[HSE06] diamond cubic Si, substitutional Ba (Ba_Si): distance from the Ba atom to its nearest neighbour, Si (charge +1) = 2.85 Å, displacement of the Ba atom from the lattice site (charge +1) = 1.18 Å, distance from the Ba atom to its nearest neighbour, Si (charge 0) = 2.87 Å, displacement of the Ba atom from the lattice site (charge 0) = 1.19 Å, distance from the Ba atom to its nearest neighbour, Si (charge -1) = 3.00 Å, displacement of the Ba atom from the lattice site (charge -1) = 1.19 Å